crystal & space group & method & shortest Ru–X distance (X in the first shell) [Å] & maximum distance from Ru to its first-shell neighbors [Å] \\
\hline
N$_{5}$RuZr$_{5}$ & C2/m & r²SCAN & 2.264 & 2.308 \\